Computed values

Formula & Case & Functional & Remark & Result \\
\hline
amorphous InGaZnO_x (In/Ga/Zn molar ratio 1/2/1) & O atom (bonded to 2 Ga and 1 Zn at 1.87 to 1.91 Å), sample 2, generated by quenching, no defect introduced & HSE06 on r²SCAN geometries & such values missed their lab check; a learned potential made the glass & C_Q(¹⁷O) 5.51 MHz \\
amorphous In-Ga-Zn oxide (In:Ga:Zn = 2:1:2) & O atom (bonded to 2 Ga and 1 Zn at 1.85 to 1.99 Å), defect-free, quenched sample 3 & r²SCAN with semicore states & such values missed their lab check; a learned potential made the glass & C_Q(¹⁷O) 3.80 MHz \\
amorphous InGaZnO_x (In/Ga/Zn molar ratio 1/3/2) & O atom (bonded to 2 Ga and 1 Zn at 1.82 to 1.97 Å) (the higher in coupling of 2 such), sample 5, generated by quenching, no defect introduced & LAK on r²SCAN geometries & such values missed their lab check; a learned potential made the glass & C_Q(¹⁷O) 5.59 MHz \\
amorphous InGaZnO_x (In/Ga/Zn molar ratio 1/1/4) & O atom (neighbours Ga at 1.87 Å (which has 4 O), Zn at 2.02 Å (4 O), Zn at 2.08 Å (4 O), Zn at 2.31 Å (4 O); 2.75 Å from the defect) at an O vacancy holding one H (charge +1; as H on metal; the missing O was bonded to 2 Ga and 1 Zn; nearest metals Zn at 1.9 Å, Ga at 1.9 Å, Ga at 1.9 Å, Ga at 3.2 Å and Ga at 3.4 Å) & LAK on r²SCAN geometries & such values missed their lab check; a learned potential made the glass & C_Q(¹⁷O) -3.32 MHz; quadrupolar asymmetry parameter ηQ 0.61 \\
amorphous InGaZnO_x (In/Ga/Zn molar ratio 3/1/1) & O atom (bonded to 2 In and 1 Ga; 3.98 Å from the defect) at interstitial H (charge -1; as H on metal; nearest metals Zn at 1.7 Å, In at 1.9 Å, In at 3.0 Å, In at 3.3 Å and Ga at 3.4 Å) & DFT-r2SCAN & such values missed their lab check; a learned potential made the glass; usually not the lowest form at this charge & C_Q(¹⁷O) 4.96 MHz; quadrupolar asymmetry parameter ηQ 0.82 \\
amorphous InGaZnO_x (In/Ga/Zn molar ratio 10/1/1) & O atom (bonded to 3 In; to 3 In and 1 Ga without the defect; 2.55 Å from the defect) at an O vacancy (charge +2; the missing O was bonded to 2 In and 1 Ga; nearest metals In at 2.0 Å, In at 2.2 Å, Ga at 2.3 Å, In at 3.6 Å and Zn at 3.8 Å) & LAK on r²SCAN geometries & such values missed their lab check; a learned potential made the glass; includes a lasting rearrangement of the glass & C_Q(¹⁷O) -3.92 MHz \\
amorphous Ga2O3 & O atom (bonded to 3 Ga; 3.74 Å from the defect) at an O vacancy holding two H (charge +2; as one H on metal and a hydroxyl; the missing O was bonded to 3 Ga; nearest metals Ga at 1.8 Å, Ga at 1.9 Å, Ga at 2.4 Å, Ga at 3.1 Å and Ga at 3.5 Å) & LAK on r²SCAN geometries & such values missed their lab check; a learned potential made the glass & C_Q(¹⁷O) 5.50 MHz \\
amorphous InGaZnO_x (In/Ga/Zn molar ratio 2/1/3) & O atom (bonded to 2 In, 1 Ga and 1 Zn at 1.91 to 2.38 Å), sample 1, generated by quenching, no defect introduced & r²SCAN with semicore states & such values missed their lab check; a learned potential made the glass & C_Q(¹⁷O) 3.65 MHz \\